First-principles data

Q: What does transition-state theory on r2SCAN+rVV10 give for the reaction Ru(dmpd)* + H2 → RuH* + Hdmpd on β-Si3N4(0001) with 6.0 OH and 6.0 NH per nm², carrying the product of O-H* + Ru(dmpd)2 → O-Ru(dmpd)* + Hdmpd (1.50 nm² supercell, gas pressure 10 Pa) (remark: not checked against measurements; a spin crossing wasn't calculated; the precursor's own reaction is doubtful; the saddle may be that of another motion; the slab has a lower form)?
A: The Arrhenius activation energy of the surface reaction starting from the adsorbed state at 250 °C is 0.42 eV, the log10 A (s⁻¹), reaction from the adsorbed state, 250 °C is 13.9, the log10 of the first-order rate constant for reaction of the adsorbed species, in s⁻¹, at 250 °C is 9.9, the log10 of the reverse rate constant in s⁻¹ at 250 °C is 11.4 and the log10 of the one-way (forward) rate per site in s⁻¹ at 250 °C, with no reverse reaction is 1.3.

Q: What does optB88-vdW//r2SCAN+rVV10 give for the reaction Ru(EtCp)2 → C14H17Ru* + H* (by C-H scission; Ru(EtCp)2 = bis(ethylcyclopentadienyl)ruthenium) at a full inhibitor layer of butyltrihydroxysilane (bound by Si(nBu)(OH)3 → SiC4H11O3* + ½ H2; 5.4 per nm²) on clean Cu(111) surface (lateral cell area: 1.48 nm²) (remark: not checked against measurements; a surface atom is drawn up, over an unknown barrier; from a constrained structure, not a true saddle; the reference layer relaxed to a lower form)?
A: The transition-state energy referenced to the reactants at infinite separation is 3.03 eV, the activation energy from the adsorbed state is 3.73 eV and the ΔETS = ETS(with inhibitor) − ETS(without inhibitor), best site on each surface is 2.85 eV.

Task: estimate the transition-state theory on r2SCAN+rVV10 result for H2O adsorbed on a full inhibitor layer of pivalic acid (bound by tBuCOOH + OH* → C5H9O2* + H2O; 3.3 per nm²) on amorphous HfO2 surface with an OH density of 6.7 nm⁻² (lateral cell area: 1.19 nm²) (remark: this method missed its lab check on layers' densities and losses; includes a rearrangement of the surface; one patch of a glass that a learned potential made).
Answer: Arrhenius activation energy Ea,des for desorption of the intact molecule, T = 250 °C 0.88 eV, log₁₀ of the Arrhenius prefactor for desorption of the intact molecule, in s⁻¹, at 250 °C 16.7, log10 of the rate coefficient for molecular desorption in s⁻¹ at 150 °C 6.3, log10 of the rate coefficient for molecular desorption in s⁻¹ at 250 °C 8.3, log10 of the rate coefficient for molecular desorption in s⁻¹ at 350 °C 9.6 and log10 of the rate coefficient for molecular desorption in s⁻¹ at 450 °C 10.6

Task: estimate the rev-vdW-DF2//r2SCAN+rVV10 result for the reaction Ru(EtCp)2 → C14H17Ru* + H* (by C-H scission, on the surface's metal atoms; Ru(EtCp)2 = bis(ethylcyclopentadienyl)ruthenium) at a full inhibitor layer of octylphosphonic acid (bound by OctPO3H2 → PC8H18O3* + ½ H2; 5.0 per nm²), less one molecule per cell, on bare TiN(100) slab (lateral cell area: 1.78 nm²) (remark: not checked against measurements; a lower path may exist; from a constrained structure, not a true saddle; its electronic state is in doubt).
Answer: activation energy from the adsorbed state 3.76 eV

Q: What does optB88-vdW//r2SCAN+rVV10 give for the reaction O-H* + NiCp2 → O-Ni(C5H5)* + CpH (NiCp2 = bis(cyclopentadienyl)nickel) on methylated a-SiO2 (SiOCH model) with 2.8 Si-CH3 and 1.4 OH per nm² (lateral cell area: 1.45 nm²) (remark: not checked against measurements; its electronic state is in doubt; one patch of a glass that a learned potential made; the slab may have a lower form)?
A: The E(adsorbed products) − E(separated reactants) is -0.50 eV and the E_des of the gaseous product is 0.71 eV.

Task: estimate the optB88-vdW//r2SCAN+rVV10 result for the reaction Ru(chd)(CO)2* + H2 → Ru(chd)(CO)(H2)* + CO on amorphous Al2O3 with 7.2 OH per nm², carrying the product of Ru(chd)(CO)3 → Ru(chd)(CO)2* + CO (1.11 nm² cell) (remark: not checked against measurements; one patch of a glass that a learned potential made; the slab has a lower form).
Answer: E(adsorbed products) − E(separated reactants) 1.17 eV, overall reaction energy, separated reactants to separated products 1.45 eV and E_des of the gaseous product 0.27 eV

Q: What does RPBE//r2SCAN+rVV10 give for the reaction RuCp2 → Ru(C5H5)* + C5H5* (RuCp2 = bis(cyclopentadienyl)ruthenium) on Mo(110) + (2×1)-O(3-fold hollow) at θ = 1/2 (lateral cell area: 1.12 nm²) (remark: r2SCAN+rVV10 missed its lab check on barriers; a higher saddle may lie on the way)?
A: The activation energy from the adsorbed state is 2.34 eV and the transition-state energy referenced to the reactants at infinite separation is 2.71 eV.

Q: What does r2SCAN+rVV10 give for the reaction Ru(tmm)(CO)3 → C7H5O3Ru* + H* (by C-H scission; Ru(tmm)(CO)3 = tricarbonyl(trimethylenemethane)ruthenium) at a full inhibitor layer of acetic acid (bound by AcOH → C2H3O2* + ½ H2; 7.2 per nm²), less one molecule per cell, on clean Pt(111) surface (lateral cell area: 1.67 nm²)?
A: The Bader charge of the reacting C atom at the transition state is -0.18 e and the Bader charge of the reacting H atom at the transition state is 0.10 e.

Q: What does transition-state theory on optB88-vdW//r2SCAN+rVV10 give for the reaction Hf(NMe2)4 → Hf(NMe2)3* + NMe2* (Hf(NMe2)4 = tetrakis(dimethylamido)hafnium) at a full inhibitor layer of ethanol (bound by EtOH → C2H5O* + ½ H2; 7.8 per nm²) on clean c-TaN(100), distorted (1.54 nm² supercell, gas pressure 10 Pa) (remark: not checked against measurements; a structure isn't fully relaxed; from a constrained structure, not a true saddle; its electronic state is in doubt; the final products' energy is unknown; the ideal slab's distortion is peculiar to this cell; the inhibitors move aside, over an unknown barrier; with estimated vibrations)?
A: The lg(r_net / s⁻¹) per site, competing pathways excluded, T = 150 °C is -55.6, the lg(r_net / s⁻¹) per site, competing pathways excluded, T = 250 °C is -46.3 and the lg(r_net / s⁻¹) per site, competing pathways excluded, T = 350 °C is -40.0.

Q: What does transition-state theory on r2SCAN+rVV10 give for MoCl5 adsorbed on a full inhibitor layer of (dimethylamino)trimethylsilane (bound by SiMe3(NMe2) + H* → SiC3H9* + C2H7N; 2.7 per nm²) on a-MoO3 surface (4.1 OH nm⁻²) representing the native oxide of molybdenum (1.46 nm² supercell, gas pressure 10 Pa) (remark: not checked against measurements; a surface atom is drawn up, over an unknown barrier; one patch of a glass that a learned potential made; with estimated vibrations)?
A: The log10(equilibrium coverage) of the molecularly adsorbed species at 400 °C, as a fraction of sites and with reactions neglected is -9.1.

Q: What does transition-state theory on r2SCAN+rVV10 give for the reaction SiH2I2 → SiH2I* + I* at a full inhibitor layer of butanethiol (bound by BuSH → C4H9S* + ½ H2; 6.1 per nm²), less one molecule per cell, on clean W(110) surface (1.48 nm² supercell, gas pressure 10 Pa) (remark: not checked against measurements; from a constrained structure, not a true saddle; the inhibitors move aside, over an unknown barrier; the reference layer relaxed to a lower form; the top may be a constrained point on the way into the layer; with estimated vibrations)?
A: The log10 A (s⁻¹), reaction from the adsorbed state, 400 °C is 12.2 and the log10 of the first-order rate constant for reaction of the adsorbed species, in s⁻¹, at 400 °C is 9.1.

Q: What does transition-state theory on r2SCAN+rVV10 give for the reaction Ru(C6H6)(chd) → Ru(C6H6)* + chd (Ru(C6H6)(chd) = (benzene)(1,3-cyclohexadiene)ruthenium) on amorphous TiO2 with 4.1 OH per nm² (1.46 nm² cell, gas at 10 Pa) (remark: this method missed its lab check on sticking probabilities; a higher saddle may lie on the way; a lower path may exist; an upper limit; its electronic state is in doubt; one patch of a glass that a learned potential made)?
A: The log10 A (s⁻¹), reaction from the adsorbed state, 250 °C is 12.7 and the log10 of the first-order rate constant for reaction of the adsorbed species, in s⁻¹, at 250 °C is 1.8.

Task: estimate the rev-vdW-DF2//r2SCAN+rVV10 result for the reaction RuEt(CO)2* + H2 → RuH(CO)2* + C2H6 on Cu2O(100) with 5.6 bridging OH per nm² (a model of copper's native oxide), carrying the product of O-H* + RuCpEt(CO)2 → O-RuEt(CO)2* + CpH (lateral cell area: 1.43 nm²) (remark: not checked against measurements; the precursor's own reaction is doubtful).
Answer: overall reaction energy, separated reactants to separated products 0.57 eV and overall energy change from isolated reactants to isolated products (with annealing of the surface) -0.45 eV

Q: What does r2SCAN+rVV10 give for the reaction Ru(tmm)(CO)3 → Ru(tmm)(CO)2* + CO* (Ru(tmm)(CO)3 = tricarbonyl(trimethylenemethane)ruthenium) at a full inhibitor layer of butyl(dimethylamino)dimethylsilane (bound by SiMe2(nBu)(NMe2) → SiC8H20N* + ½ H2; 1.9 per nm²), less one molecule per cell, on clean Ru(0001) surface (lateral cell area: 1.57 nm²)?
A: The Bader charge of the reacting C atom at the transition state is 0.67 e.

Q: What does rev-vdW-DF2//r2SCAN+rVV10 give for MoCl5 adsorbed on a full inhibitor layer of butanethiol (bound by BuSH → C4H9S* + H*; 3.6 per nm²) on bare CoSi2(111), ending in a Si-Co-Si trilayer (1.10 nm² cell) (remark: not checked against measurements; the adsorbed precursor is ionized, so this holds only at about one per cell)?
A: The adsorption energy of the intact molecule, negative when bound is -1.49 eV.

Task: estimate the transition-state theory on rev-vdW-DF2//r2SCAN+rVV10 result for the reaction GeCl4 → GeCl3* + Cl* on Si0.5Ge0.5(100)-(2×1), with one H on each dimer atom (1.22 nm² cell, gas at 10 Pa) (remark: this method missed its lab check on sticking probabilities; one random arrangement of the alloy; other bonds change too; with estimated vibrations).
Answer: log10 of the first-order rate constant for reaction of the adsorbed species, in s⁻¹, at 250 °C -0.7